DFT results

a regular Si-O bond near the interface of SiO2 on Si0.5Ge0.5(001) strained to Si, 0.6 Å into the Si0.5Ge0.5 from interface 1, total charge 0, reaction: Si-O + NH3 → Si-NH2 + H-O by r2SCAN (remark: one path at one site in one model; the bonds that change differ from those named; more than one step, with one saddle converged; not checked against measurements) => transition-state energy, ETS, with the bare neutral site and NH3 in the gas phase as the energy zero 2.07 eV
regular Si-O bonding site near the all-amorphous interface of HfO2 on SiO2, 1.3 Å into the amorphous SiO2 from interface 1, total charge 0, reaction: among the atoms of Si-O + NH3, a step that breaks Hf-O, Hf-O, Si-O, Si-N and N-H and forms Si-N and O-H by HISS (remark: one path at one site in one model; a more direct path may be much lower; may include a change elsewhere in the stack; not checked against measurements) => transition-state energy, ETS, with the bare neutral site and NH3 in the gas phase as the energy zero 1.93 eV